First-principles data

monoclinic ZrO2 (space group P21/c), F on O's site next to N on O's site, charge -1, spin 1/2, on the O site with 4 Zr at a mean 2.21 Å and the O site with 3 Zr at a mean 2.09 Å, about C1 symmetry, nucleus: Zr with 7 O at 2.05 to 2.30 Å, 3.3 Å from the atom with the most spin by HSE06 (remark: not checked against measurements) -> CQ(⁹¹Zr) -21.3 MHz, η 0.39